{"compound": "ordered Hf0.5Zr0.5SeTe", "space_group": "P3m1", "system": "point defect In_Zr (site 1 of 2), 1 in 6", "method": "r2SCAN+D3(BJ)-ATM+SOC", "DOS within ~0.4 eV of EF [states/eV per atom]": 0.202}
{"compound": "AgCuSnTe3", "space_group": "P2_1/m", "system": "point defect Te_Sn (q = 0), 24-atom cell", "method": "r2SCAN", "DOS within ~0.4 eV of EF [states/eV per atom]": 0.475}
{"compound": "Ga6LaRh", "space_group": "P4/mmm", "system": "point defect v_Rh (q = 0), 32-atom cell", "method": "HSE06", "DOS within ~0.4 eV of EF [states/eV per atom]": 0.270}
{"compound": "AgInSe2", "space_group": "R-3m", "system": "Mn substituting for Ag, 25% Mn", "method": "PBEsol", "remark": "doubtful: the moment doesn't fit the electron count, so bands are partly filled on this k-mesh", "DOS within ~0.4 eV of EF [states/eV per atom]": 0.297, "spin polarisation near the Fermi level [%]": -0.83, "net spin magnetic moment per cell [Bohr magnetons]": 4.608, "max. atomic spin moment ms [Bohr magnetons]": 4.194}
{"compound": "Pd2Au7CuSn6", "space_group": "Pm", "method": "vdW-DF3-opt2", "DOS within ~0.4 eV of EF [states/eV per atom]": 0.362}
{"compound": "In6NPSb4", "space_group": "Pmm2", "system": "point defect v_In (q = 0) (next to 2 P and 2 Sb), 24-atom cell", "method": "PBEsol", "DOS within ~0.4 eV of EF [states/eV per atom]": 0.403}
{"compound": "ScTi2VO6", "space_group": "R3", "system": "neutral Ti vacancy (site 1 of 2), 40-atom cell", "method": "OFR2", "DOS within ~0.4 eV of EF [states/eV per atom]": 0.291, "spin polarisation near the Fermi level [%]": 39.39, "net spin magnetic moment per cell [Bohr magnetons]": 12, "max. atomic spin moment ms [Bohr magnetons]": 2.232}
{"compound": "FeIr3", "space_group": "Pm-3m", "system": "point defect Pt_Ir, 8.33% Pt", "method": "PBEsol", "DOS within ~0.4 eV of EF [states/eV per atom]": 1.215, "spin polarisation near the Fermi level [%]": 16.79}
{"compound": "Se4TaW", "space_group": "P-6m2", "method": "rev-vdW-DF2", "DOS within ~0.4 eV of EF [states/eV per atom]": 0.391}
{"compound": "N2TeZr2", "space_group": "P-3m1", "method": "LDA", "DOS within ~0.4 eV of EF [states/eV per atom]": 0.133}
{"compound": "MoRhZr2", "space_group": "Fm-3m", "system": "point defect Mo_Rh (q = 0), 32-atom cell", "method": "LAK", "remark": "doubtful", "DOS within ~0.4 eV of EF [states/eV per atom]": 0.808}
{"compound": "Ga3PdSc4", "space_group": "Pmm2", "system": "point defect v_Ga (q = 0) (site 1 of 3), 32-atom cell", "method": "r2SCAN", "DOS within ~0.4 eV of EF [states/eV per atom]": 0.736}